Computed values

Q: What does MACE-MPA-0+D3(BJ) (machine-learned potential) give for AlC2Nb (P6_3mc) (on the lattice of GaNbC2)?
A: The softest optical mode frequency at q = 0 (negative if unstable) is 69.49 cm^-1.